First-principles data

## clean W(110), reaction Hf(NMe2)4 → C8H23HfN4* + H* (by C-H scission; Hf(NMe2)4 = tetrakis(dimethylamido)hafnium) at a full inhibitor layer of pentanenitrile (bound by BuCN → C5H8N* + ½ H2; 2.7 per nm²), less one molecule per cell,, 1.48 nm² surface unit cell, gas-phase pressure of 10 Pa
transition-state theory on r²SCAN+rVV10 results
remark: not checked against measurements; an unconfirmed saddle; with estimated vibrations
Arrhenius activation energy at 250 °C, relative to the adsorbed state: 0.33 eV
log10 of the prefactor of the reaction from the adsorbed state in s⁻¹ at 250 °C: 8.5
log10 of the first-order rate constant for reaction of the adsorbed species, in s⁻¹, at 250 °C: 5.3
lg of the reactive collision probability at the surface at 250 °C: -4.7

## clean Cu(110) surface versus an a-SiO2 surface with 4.1 OH groups per nm², initial uptake of RuO4 with no inhibitor, p_precursor = 10 Pa
transition-state theory on r²SCAN+rVV10 (no better than guessing on published processes) results
remark: this method missed its lab check on sticking probabilities; first steps on ideal surfaces, not a film's selectivity; one patch of a glass that a learned potential made; the limits are for a further step that takes 1 s or no time; the slab has a lower form; this approach missed its lab check on selectivity; uptake on Cu(110) may be too high
minimum log10 ratio of the uptake rate on Cu(110) to that on SiO2 at 150 °C: 11.3
minimum log10 ratio of the uptake rate on Cu(110) to that on SiO2 at 250 °C: 10.0
minimum log10 ratio of the uptake rate on Cu(110) to that on SiO2 at 350 °C: 9.1
upper end of the range of log10(rate on Cu(110) / rate on SiO2) for uptake at 150 °C: 23.4
upper end of the range of log10(rate on Cu(110) / rate on SiO2) for uptake at 250 °C: 22.0
upper end of the range of log10(rate on Cu(110) / rate on SiO2) for uptake at 350 °C: 21.1

## a-HfO2 with an OH site density of 6.7 sites/nm², reaction [C6H6N]* + GaMe3 → Me* + [C6H6N]GaMe2 (GaMe3 = trimethylgallium) at a full inhibitor layer of aniline (bound by aniline + OH* → C6H6N* + H2O; 4.2 per nm²), less one molecule per cell,, 1.19 nm² surface unit cell, gas-phase pressure of 10 Pa
transition-state theory on HSE06-D3(BJ)//r²SCAN+rVV10 results
remark: not checked against measurements; from a constrained structure, not a true saddle; one patch of a glass that a learned potential made; the products lie above the transition state; with estimated vibrations
log₁₀ of the net reaction rate per surface site (s⁻¹) at 150 °C, side reactions ignored: -10.6
log₁₀ of the net reaction rate per surface site (s⁻¹) at 250 °C, side reactions ignored: -9.2
log₁₀ of the net reaction rate per surface site (s⁻¹) at 350 °C, side reactions ignored: -8.3

## TiN(111) with θ(O) = 1 at the next N sites and θ(H) = 1/3 on top of the O, reaction C5H13O3Si* + H2 → C5H14O3Si + H* at a full inhibitor layer of trimethoxy(propyl)silane (bound by Si(nPr)(OMe)3 + H* → SiC5H13O2* + CH4O; 1.8 per nm²), slab cell with a surface area of 1.62 nm²
optB88-vdW//r²SCAN+rVV10 results
remark: r2SCAN+rVV10 missed its lab check on layers' densities and losses
energy barrier with respect to the adsorbed state: 2.58 eV
E_TS relative to the separated reactants: 2.43 eV
E(adsorbed products) − E(separated reactants): 1.33 eV
ΔE_rxn (separated reactants → separated products): 2.80 eV
E_des of the gaseous product: 1.47 eV

## clean Pt(111), reaction MoO2(acac)2 → MoO2(acac)* + acac* (MoO2(acac)2 = bis(acetylacetonato)dioxomolybdenum), slab cell with a surface area of 1.67 nm²
r²SCAN+rVV10 results
remark: a structure isn't fully relaxed; the saddle covers only part of the step
q_Bader of the reacting Pt atom at the transition state: 0.18 e
q_Bader of the reacting Mo atom at the transition state: 2.38 e

## a-Al2O3 with an OH site density of 7.2 sites/nm², reaction [C6H6N]* + ZnEt2 → Et* + [C6H6N]ZnEt (ZnEt2 = diethylzinc) at a full inhibitor layer of aniline (bound by aniline + OH* → C6H6N* + H2O; 4.5 per nm²), 1.11 nm² surface unit cell, gas-phase pressure of 10 Pa
transition-state theory on r²SCAN+rVV10 results
remark: not checked against measurements; a higher saddle may lie on the way; one patch of a glass that a learned potential made; the slab has a lower form; with estimated vibrations
log10 of the prefactor of the reaction from the adsorbed state in s⁻¹ at 250 °C: 11.7
log10 of the first-order rate constant for reaction of the adsorbed species, in s⁻¹, at 250 °C: -12.1

## amorphous RuO2 film on Ru(0001) bearing 3.8 OH/nm² (model of the native oxide on Ru), reaction [C4H9S]* + HfCl4 → Cl* + [C4H9S]HfCl3 at a full inhibitor layer of butanethiol (bound by BuSH + OH* → C4H9S* + H2O; 3.8 per nm²), less one molecule per cell,, 1.57 nm² surface unit cell, gas-phase pressure of 10 Pa
transition-state theory on r²SCAN+rVV10 results
remark: not checked against measurements; from a constrained structure, not a true saddle; its electronic state is in doubt; one patch of a glass that a learned potential made; the reference layer relaxed to a lower form; with estimated vibrations
log10 of the prefactor of the reaction from the adsorbed state in s⁻¹ at 250 °C: 13.1
log10 of the first-order rate constant for reaction of the adsorbed species, in s⁻¹, at 250 °C: 5.5

## a-SiO2 with an OH site density of 4.1 sites/nm², (cyclopentadienyl)tris(dimethylamido)hafnium adsorbed on a full inhibitor layer of octylphosphonic acid (bound by OctPO3H2 + OH* → PC8H18O3* + H2O; 4.1 per nm²), less one molecule per cell,, slab cell with a surface area of 1.45 nm²
optB88-vdW//r²SCAN+rVV10 results
remark: not checked against measurements; one patch of a glass that a learned potential made; the reference layer relaxed to a lower form; the slab has a lower form
molecular ΔE_ads (negative for binding): -1.18 eV

## bare TaN(100), cubic phase, distorted, reaction Ru(EtCp)(NC4H4) → Ru(NC4H4)* + EtCp* (Ru(EtCp)(NC4H4) = (ethylcyclopentadienyl)(pyrrolyl)ruthenium), slab cell with a surface area of 1.54 nm²
RPBE//r²SCAN+rVV10 results
remark: r2SCAN+rVV10 missed its lab check on barriers; a higher saddle may lie on the way; a structure isn't fully relaxed; crowded by its periodic images; its electronic state is in doubt; the adsorbed molecule has a nearly broken bond; the ideal slab's distortion is peculiar to this cell
energy barrier with respect to the adsorbed state: 1.62 eV

## bare Ru(0001), dimethylbis(methylcyclopentadienyl)hafnium adsorbed, 1.57 nm² cell, gas at 10 Pa
transition-state theory on r²SCAN+rVV10 results
remark: the adsorbed molecule has a nearly broken bond
log10(equilibrium coverage) of the molecularly adsorbed species at 250 °C, as a fraction of sites and with reactions neglected: 0.0

## amorphous Si3N4 surface with 4.3 NH2 nm⁻² and 4.3 NH nm⁻², bis(N,N'-diisopropylacetamidinato)manganese adsorbed, slab cell with a surface area of 2.33 nm²
r²SCAN+rVV10 results
remark: not checked against measurements; one patch of a glass that a learned potential made; the adsorbed molecule has a nearly broken bond; the slab has a lower form
molecular ΔE_ads (negative for binding): -1.34 eV

## clean Mo(110), reaction [C2H5O]* + Ru(tmm)(CO)3 → [C2H5O]Ru(tmm)(CO)2* + CO (Ru(tmm)(CO)3 = tricarbonyl(trimethylenemethane)ruthenium) at a full inhibitor layer of ethanol (bound by EtOH → C2H5O* + ½ H2; 5.9 per nm²), less one molecule per cell,, slab cell with a surface area of 1.54 nm²
optB88-vdW//r²SCAN+rVV10 results
remark: not checked against measurements; a lower path may exist; from a constrained structure, not a true saddle; the reference layer relaxed to a lower form; the top may be a constrained point on the way into the layer
E_TS relative to the separated reactants: 0.58 eV